DFT results

| Crystal | Symmetry | Method | Remark | ω_max(Γ) [cm^-1] |
|---|---|---|---|---|
| TiNbGe | P4/nmm, no. 129 | PBEsol | without LO-TO splitting | 378 |